crystal & symmetry & theory & hole effective mass (harmonic mean over directions) [m₀] \\
\hline
WMoTe$_4$ & Cm & PBE+D3(BJ) & 1.436 \\
In$_2$GaAl$_2$N$_5$ & Cm & r²SCAN+rVV10 & 0.935 \\